| Formula | System | Functional | Remark | Initial-state Zn 1s binding-energy shift (relative to its element's mean in the defect-free film) [eV] | Initial-state Zn 1s binding-energy shift (relative to the same atom without the defect) [eV] |
|---|---|---|---|---|---|
| amorphous In-Zn mixed oxide with a molar In-to-Zn ratio of 2:1 | Zn atom (neighbours O at 1.96, 1.97, 2.01 and 2.02 Å; nearest metal Zn at 2.75 Å; 2.35 Å from the defect) at interstitial H (charge +1; as a hydroxyl; nearest metals Zn at 2.3 Å, In at 2.6 Å, In at 2.7 Å, In at 2.7 Å and In at 2.8 Å) | DFT-r2SCAN | not checked against measurements; a learned potential made the glass; the structure isn't a minimum in HSE06; without the cell's charged background, about 0.2 eV higher per unit of positive charge; with the core hole its sign may differ | 0.46 | 0.31 |
| amorphous Ga-Zn mixed oxide with a molar Ga-to-Zn ratio of 1:5 | Zn atom (bonded to 5 O; to 4 O without the defect; 3.35 Å from the defect) at an O vacancy (charge +2; the missing O was bonded to 4 Zn; nearest metals Zn at 1.6 Å, Zn at 1.9 Å, Zn at 2.2 Å, Zn at 2.5 Å and Zn at 3.1 Å) | DFT-r2SCAN | not checked against measurements; a learned potential made the glass; includes a lasting rearrangement of the glass; without the cell's charged background, about 0.2 eV higher per unit of positive charge; with the core hole its sign may differ | 0.10 | -0.45 |
| amorphous In-Zn mixed oxide with a molar In-to-Zn ratio of 5:1 | Zn atom (bonded to 5 O; 3.97 Å from the defect) at interstitial H (charge +1; as a hydroxyl; nearest metals Zn at 2.3 Å, Zn at 2.3 Å, In at 2.5 Å, In at 2.6 Å and In at 2.7 Å) | DFT-r2SCAN | not checked against measurements; a learned potential made the glass; without the cell's charged background, about 0.2 eV higher per unit of positive charge; with the core hole its sign may differ | -0.15 | 0.08 |
| amorphous In-Ga-Zn oxide (In:Ga:Zn = 2:1:3) | Zn atom (bonded to 4 O; 3.04 Å from the defect) at interstitial H (charge +1; as a hydroxyl; nearest metals Ga at 2.2 Å, Zn at 2.4 Å, Zn at 2.6 Å, Ga at 2.9 Å and In at 2.9 Å) | DFT-r2SCAN | not checked against measurements; a learned potential made the glass; without the cell's charged background, about 0.2 eV higher per unit of positive charge; with the core hole its sign may differ | 0.01 | 0.14 |
| amorphous In-Zn mixed oxide with a molar In-to-Zn ratio of 1:5 | Zn atom (bonded to 4 O; 2.54 Å from the defect) at an O vacancy with one H 2.2 Å away (charge -1; as H on metal; the missing O was bonded to 4 Zn; the metals nearest to the vacant site are Zn at 1.6 Å, Zn at 1.6 Å, Zn at 1.9 Å, Zn at 2.3 Å and Zn at 3.4 Å) | DFT-r2SCAN | not checked against measurements; a learned potential made the glass; it may ionize in a larger cell; metals trap two of the electrons, and in HSE06 such forms are almost never as stable as charge +1; without the cell's charged background, about 0.2 eV higher per unit of positive charge; with the core hole its sign may differ | 0.01 | -0.08 |
| amorphous In-Zn mixed oxide with a molar In-to-Zn ratio of 1:3 | Zn atom (bonded to 4 O; 3.94 Å from the defect) at an O vacancy (charge 0; the missing O was bonded to 4 Zn; nearest metals Zn at 1.2 Å, Zn at 1.5 Å, Zn at 2.6 Å, Zn at 3.0 Å and Zn at 3.0 Å) | DFT-r2SCAN | not checked against measurements; a learned potential made the glass; it may ionize in a larger cell; includes a lasting rearrangement of the glass; with the core hole its sign may differ | -0.22 | 0.19 |
| amorphous Ga-Zn oxide (Ga:Zn = 1:2) | Zn atom (bonded to 4 O; 3.56 Å from the defect) at interstitial H (charge -1; as H on metal; nearest metals Zn at 1.6 Å, Zn at 1.6 Å, Ga at 3.0 Å, Zn at 3.5 Å and Zn at 3.6 Å) | DFT-r2SCAN | not checked against measurements; a learned potential made the glass; usually not the lowest form at this charge; includes a lasting rearrangement of the glass; without the cell's charged background, about 0.2 eV higher per unit of positive charge; with the core hole its sign may differ | -0.57 | -0.01 |
| amorphous InGaZnO4 (cooled at 3 K/ps) | Zn atom (bonded to 3 O; to 4 O without the defect; 2.19 Å from the defect) at an O vacancy (charge +2; the missing O was bonded to 1 Ga and 2 Zn; nearest metals Zn at 2.2 Å, Ga at 2.7 Å, Zn at 2.8 Å, Zn at 3.0 Å and Ga at 3.5 Å) | DFT-r2SCAN | not checked against measurements; a learned potential made the glass; includes a lasting rearrangement of the glass; without the cell's charged background, about 0.2 eV higher per unit of positive charge; with the core hole its sign may differ | 0.76 | 0.47 |
| amorphous In-Zn oxide (In:Zn = 1:2) | Zn atom (bonded to 4 O; 3.31 Å from the defect) at interstitial H (charge -1; as H on metal; nearest metals Zn at 1.6 Å, In at 1.8 Å, Zn at 2.3 Å, Zn at 3.3 Å and In at 3.4 Å) | DFT-r2SCAN | not checked against measurements; a learned potential made the glass; usually not the lowest form at this charge; without the cell's charged background, about 0.2 eV higher per unit of positive charge; with the core hole its sign may differ | -0.40 | 0.04 |
| amorphous phase of In-Ga-Zn-O with 1:3:6 cation stoichiometry | Zn atom (bonded to 4 O; 2.65 Å from the defect) at interstitial H (charge +1; as a hydroxyl; nearest metals Zn at 2.4 Å, Zn at 2.4 Å, Zn at 2.6 Å, Ga at 2.8 Å and Zn at 2.8 Å) | DFT-r2SCAN | not checked against measurements; a learned potential made the glass; includes a lasting rearrangement of the glass; without the cell's charged background, about 0.2 eV higher per unit of positive charge; with the core hole its sign may differ | -0.03 | 0.07 |
| amorphous Ga-Zn mixed oxide with a molar Ga-to-Zn ratio of 2:1 | Zn atom (bonded to 4 O; 3.13 Å from the defect) at interstitial H (charge -1; as a hydroxyl; nearest metals Ga at 2.4 Å, Ga at 2.6 Å, Ga at 2.9 Å, Zn at 3.0 Å and Ga at 3.1 Å) | DFT-r2SCAN | not checked against measurements; a learned potential made the glass; metals trap two of the electrons; without the cell's charged background, about 0.2 eV higher per unit of positive charge; with the core hole its sign may differ | 0.57 | 0.20 |
| amorphous In-Ga-Zn oxide (In:Ga:Zn = 1:1:4) | Zn atom (neighbours O at 1.97, 2.00 and 2.00 Å; H at 1.67 Å; nearest metal Zn at 3.02 Å; 1.67 Å from the defect) at an O vacancy holding two H (charge 0; as two H on metals; the missing O was bonded to 2 In and 2 Zn; nearest metals In at 2.0 Å, Zn at 2.1 Å, Zn at 2.2 Å, In at 2.9 Å and Ga at 3.1 Å) | DFT-r2SCAN | not checked against measurements; a learned potential made the glass; with the core hole its sign may differ | 0.61 | 0.28 |
| amorphous phase of In-Ga-Zn-O with 2:1:2 cation stoichiometry | Zn atom (bonded to 4 O; 2.53 Å from the defect) at interstitial H (charge -1; as a hydroxyl; nearest metals Zn at 2.5 Å, In at 2.8 Å, In at 3.0 Å, In at 3.1 Å and Zn at 3.2 Å) | DFT-r2SCAN | not checked against measurements; a learned potential made the glass; metals trap two of the electrons, and in HSE06 such forms are almost never as stable as charge +1; without the cell's charged background, about 0.2 eV higher per unit of positive charge; with the core hole its sign may differ | 0.08 | -0.44 |
| amorphous Ga-Zn oxide (Ga:Zn = 1:1) | Zn atom (bonded to 5 O; to 4 O without the defect; 2.84 Å from the defect) at interstitial H (charge -1; as a hydroxyl; nearest metals Ga at 2.5 Å, Zn at 2.6 Å, Zn at 2.8 Å, Zn at 2.8 Å and Ga at 3.1 Å) | DFT-r2SCAN | not checked against measurements; a learned potential made the glass; metals trap two of the electrons; includes a lasting rearrangement of the glass; without the cell's charged background, about 0.2 eV higher per unit of positive charge; with the core hole its sign may differ | -0.12 | 0.21 |
| amorphous phase of In-Ga-Zn-O with 3:2:1 cation stoichiometry | Zn atom (bonded to 4 O; to 5 O without the defect; 1.94 Å from the defect) at an O vacancy (charge 0; the missing O was bonded to 3 In and 1 Zn; nearest metals In at 1.9 Å, Zn at 1.9 Å, In at 2.1 Å, In at 3.2 Å and Zn at 3.5 Å) | DFT-r2SCAN | not checked against measurements; a learned potential made the glass; it may ionize in a larger cell; with the core hole its sign may differ | 0.66 | 0.50 |
| amorphous phase of In-Ga-Zn-O with 5:1:3 cation stoichiometry | Zn atom (bonded to 4 O; 3.63 Å from the defect) at interstitial H (charge -1; as H on metal; nearest metals In at 1.8 Å, In at 2.0 Å, Zn at 2.5 Å, Zn at 2.7 Å and In at 2.9 Å) | DFT-r2SCAN | not checked against measurements; a learned potential made the glass; usually not the lowest form at this charge; without the cell's charged background, about 0.2 eV higher per unit of positive charge; with the core hole its sign may differ | 0.25 | 0.08 |
| amorphous phase of In-Ga-Zn-O with 5:1:6 cation stoichiometry | Zn atom (bonded to 4 O; 3.79 Å from the defect) at an O vacancy (charge +2; the missing O was bonded to 1 In and 3 Zn; nearest metals Zn at 2.2 Å, In at 2.3 Å, Zn at 2.3 Å, Zn at 2.9 Å and Zn at 3.7 Å) | DFT-r2SCAN | not checked against measurements; a learned potential made the glass; includes a lasting rearrangement of the glass; without the cell's charged background, about 0.2 eV higher per unit of positive charge; with the core hole its sign may differ | 0.22 | 0.23 |
| amorphous phase of In-Ga-Zn-O with 3:1:1 cation stoichiometry | Zn atom (with a share of the trapped electrons; neighbours O at 1.96 and 2.06 Å; nearest metal Zn at 2.51 Å; 1.87 Å from the defect) at an O vacancy with one H 2.1 Å away (charge -1; as H on metal; the missing O was bonded to 1 In and 3 Zn; the metals nearest to the vacant site are Zn at 1.6 Å, Zn at 1.9 Å, In at 2.0 Å, Zn at 2.7 Å and Zn at 3.3 Å) | DFT-r2SCAN | not checked against measurements; a learned potential made the glass; it may ionize in a larger cell; metals trap two of the electrons, and in HSE06 such forms are almost never as stable as charge +1; without the cell's charged background, about 0.2 eV higher per unit of positive charge; with the core hole its sign may differ | 1.09 | 0.99 |
| amorphous In-Ga-Zn oxide (In:Ga:Zn = 1:3:2) | Zn atom (bonded to 4 O; to 5 O without the defect; 2.38 Å from the defect) at an O vacancy (charge +2; the missing O was bonded to 1 In, 2 Ga and 1 Zn; nearest metals In at 2.0 Å, Ga at 2.3 Å, Zn at 2.4 Å, Ga at 2.4 Å and In at 2.7 Å) | DFT-r2SCAN | not checked against measurements; a learned potential made the glass; includes a lasting rearrangement of the glass; without the cell's charged background, about 0.2 eV higher per unit of positive charge; with the core hole its sign may differ | 0.00 | 0.22 |
| amorphous In-Zn mixed oxide with a molar In-to-Zn ratio of 1:1 | Zn atom (bonded to 4 O and 1 H; to 4 O without the defect; 2.19 Å from the defect) at interstitial H (charge -1; as H on metal; nearest metals Zn at 1.6 Å, In at 1.9 Å, Zn at 2.2 Å, In at 3.2 Å and In at 3.2 Å) | DFT-r2SCAN | not checked against measurements; a learned potential made the glass; usually not the lowest form at this charge; without the cell's charged background, about 0.2 eV higher per unit of positive charge; with the core hole its sign may differ | 0.25 | 0.00 |